Calculated properties

We ran r2SCAN ΔSCF on r2SCAN+rVV10 geometries on a C atom (in C4H10Ga; bonded to 3 H and C; C-C 1.52 Å) of reacted GaEt3 (split into C4H10Ga (on Mo) and C2H5 (on Mo)) on bare Mo(110) (coverage 0.89 per nm²) (remark: not checked against measurements; other products may be lower) and found that its C 1s core-level shift vs. C bonded to 3 H and C in gaseous TEGa (adsorbate-free surface work function added) is -1.03 eV, its initial-state part of the C 1s shift (relative to C bonded to 3 H and C in gaseous GaEt3, after adding the adsorbate-free surface's work function) is 1.22 eV and its final-state (screening) part of the C 1s shift (relative to C bonded to 3 H and C in gaseous GaEt3, after adding the adsorbate-free surface's work function) is -2.25 eV.
We ran PBEsol ΔSCF on r2SCAN+rVV10 geometries on a C atom (bonded to H, 2 C and Ru; one of 5 alike) of intact adsorbed (2,4-dimethylpentadienyl)(ethylcyclopentadienyl)ruthenium on dehydrated a-SiO2 (strained, exposed Si sites, 1.4 free OH nm⁻²) (surface coverage 0.69 nm⁻²) (remark: not checked against measurements; one small patch, and a learned potential made the glass; the surface is metastable, as it has a lower form) and found that its core-level C 1s binding-energy shift (relative to C bonded to H, 2 C and Ru in gaseous Ru(EtCp)(dmpd), 1.42, 1.43 and 2.20 Å from its heavy neighbours) is 1.90 eV.
When the N-C pair (N_{Si}–C_{Si}) in diamond cubic Si (charge -1, atom: C with 3 Si at 1.86 to 1.87 Å, part of the defect) is calculated with r2SCAN ΔSCF (remark: such values missed their lab check; one k-point can split like atoms by about 0.3 eV), the C 1s core-level binding energy shift relative to substitutional C on the Si site in charge state 0 is -2.15 eV, the C 1s initial-state CLS vs. C_Si (q = 0) is -2.07 eV and the final-state screening term in ΔEB(C 1s) relative to C_Si(q = 0) is -0.08 eV.
We ran PBEsol ΔSCF on r2SCAN geometries on the N-C pair (N_{O}–C_{O}) in monoclinic HfO2 (charge +3, on the O site with 3 Hf at 2.04 to 2.14 Å, atom: C with 1 N at 1.18 Å and 2 Hf at 2.41 to 2.47 Å, part of the defect) (remark: such values missed their lab check) and found that its C 1s core-level binding energy shift relative to interstitial C in charge state +4 is -4.75 eV.
When a N interstitial (N_{i}) in cubic diamond (C) (charge -1, atom: C with 1 N at 1.27 Å and 2 C at 1.40 Å, 1.3 Å from the defect) is calculated with r2SCAN ΔSCF (remark: such values missed their lab check), the C 1s core-electron binding energy shift (ΔCEBE) relative to the pristine lattice is -5.37 eV, the initial-state C 1s binding-energy shift with respect to the pristine crystal is -5.13 eV and the final-state contribution to the C 1s core-level shift relative to the perfect crystal is -0.24 eV.
When a C atom (bonded to 1 O at 1.57 Å and 3 Si at 1.92 to 2.00 Å; 2.0 Å from the defect's centre; 0.8 Å into the 4H-SiC from the interface at the C face (000-1) of 4H-SiC) at interstitial H (charge +1; 0.8 Å into the amorphous SiO2 from the interface at the C face (000-1) of 4H-SiC) in a stack of nitrided SiO2 on the polar faces of 4H-SiC is calculated with r2SCAN ΔSCF on HSE06 geometries (remark: atoms' shifts narrowly missed their lab check; one small model of the interface), the C 1s core-level shift (CLS) referenced to the average binding energy inside the 4H-SiC with the defect absent is 3.27 eV.
When a C atom (bonded to 2 H, C and Ru; one of 2 alike) of intact adsorbed tricarbonyl(2,3-dimethylbutadiene)ruthenium on clean Ru(0001) (surface coverage 0.99 nm⁻²) is calculated with RPBE ΔSCF on r2SCAN+rVV10 geometries (remark: not checked against measurements; at best metastable, as a reacted form is lower; a charge-transfer final state, so the main line may lie higher), the core-level C 1s binding-energy shift (relative to C bonded to 2 H, C and Ru in gaseous Ru(dmbd)(CO)3, after adding the adsorbate-free surface's work function) is -1.14 eV.
When a C atom (in C6H18N3Sn; bonded to 3 H and N; one of 6 alike) of reacted Sn(NMe2)4 (split into C6H18N3Sn (on Co and Si) and C2H6N (on Si)) on bare CoSi2(111), ending in a Si-Co-Si trilayer (coverage 0.91 per nm²) is calculated with RPBE ΔSCF on r2SCAN+rVV10 geometries (remark: not checked against measurements; other products may be lower), the Fermi-referenced carbon 1s binding energy plus the adsorbate-free surface's work function, minus the 1s binding energy of carbon bonded to 3 H and N in gaseous Sn(NMe2)4 is -0.27 eV.
We ran PBEsol ΔSCF on r2SCAN+rVV10 geometries on a C atom (in C2H6Al; bonded to 3 H and Al; C-Al 1.99 Å) of the adsorbed product of the step O-SiMe3* + Al2Me6 → O-Al2Me5* + SiMe4 (earlier: SiMe3(NMe2) binds at O-H and loses NMe2 as HNMe2) on hydroxylated α-Al2O3(0001), with 15.3 bridging OH per nm² (coverage 0.73 per nm²) (remark: not checked against measurements; the product may have lower forms) and found that its core-level C 1s binding-energy shift (relative to C bonded to 3 H and Al in gaseous Al2Me6) is -1.53 eV.
We ran PBEsol ΔSCF on r2SCAN+rVV10 geometries on a C atom (bonded to O and 2 C, and to Ru of the surface; one of 2 alike) of intact adsorbed hexafluoroacetylacetone (enol) on bare RuAl (110) substrate (surface coverage 1.00 nm⁻²) (remark: not checked against measurements) and found that its core-level C 1s binding-energy shift (relative to C bonded to O and 2 C in gaseous Hhfac, 1.31, 1.36 and 1.52 Å from its heavy neighbours, after adding the adsorbate-free surface's work function) is -3.57 eV.
We ran RPBE ΔSCF on r2SCAN+rVV10 geometries on a C atom (in CF; bonded to F, and to 2 Si and Ni of the surface) of reacted CF2 (split into CF (on Ni and Si) and F (on Si)) on bare NiSi(010), in the setting Pnma, whose b is the shortest axis (coverage 0.89 per nm²) (remark: not checked against measurements; the thin slab distorts; the surface is metastable, as it has a lower form; other products may be lower) and found that its ΔEB(C 1s) relative to C bound to 2 F in CF2(g), with the adsorbate-free work function φ added to the Fermi-referenced EB is -8.98 eV.
We ran RPBE ΔSCF on r2SCAN+rVV10 geometries on a C atom (in CH3; bonded to 3 H, and to Ir of the surface) of reacted AlHMe2 (split into CH3Al (on Ir), H (on Ir) and CH3 (on Ir)) on clean Ir(111) (surface coverage 0.98 nm⁻²) (remark: not checked against measurements; other products may be lower) and found that its core-level C 1s binding-energy shift (relative to C bonded to 3 H and Al in gaseous AlHMe2, after adding the adsorbate-free surface's work function) is -1.49 eV.
We ran RPBE ΔSCF on r2SCAN+rVV10 geometries on a C atom (bonded to H and 2 C, and to Ti of the surface; C-C 1.48 Å, C-surface Ti 2.26 Å) of intact adsorbed pyridine on bare TiN (100) substrate (surface coverage 0.86 nm⁻²) (remark: not checked against measurements) and found that its core-level C 1s binding-energy shift (relative to C bonded to H and 2 C in gaseous pyridine, 1.39 and 1.39 Å from its heavy neighbours, after adding the adsorbate-free surface's work function) is -4.42 eV.
We ran PBEsol ΔSCF on r2SCAN+rVV10 geometries on a C atom (in C6H18HfN3; bonded to 3 H and N; one of 6 alike) of the adsorbed product of the step O-H* + Hf(NMe2)4 → O-Hf(NMe2)3* + HNMe2 on hydroxylated (010) surface of β-Ga2O3 with OH densities of 5.8 nm⁻² (terminal) and 5.8 nm⁻² (bridging) (surface coverage 0.73 nm⁻²) (remark: not checked against measurements; the product may have lower forms) and found that its C 1s XPS chemical shift vs. C bonded to 3 H and one N in gaseous tetrakis(dimethylamido)hafnium is -0.93 eV.
We ran RPBE ΔSCF on r2SCAN+rVV10 geometries on a C atom (in CH3O; bonded to 3 H and O) of reacted MeOH (split into CH3O (on Ta) and H (on Ta)) on bare Ta(110) (coverage 0.81 per nm²) (remark: not checked against measurements; other products may be lower) and found that its core-level C 1s binding-energy shift (relative to C bonded to 3 H and O in gaseous MeOH, after adding the adsorbate-free surface's work function) is -1.51 eV.
When a C atom (bonded to 2 C and N) of intact adsorbed aniline on bare NiAl(110) (coverage 1.08 per nm²) is calculated with PBEsol ΔSCF on r2SCAN+rVV10 geometries (remark: not checked against measurements), the core-level C 1s binding-energy shift (relative to C bonded to N and 2 C in gaseous aniline, after adding the adsorbate-free surface's work function) is -0.72 eV.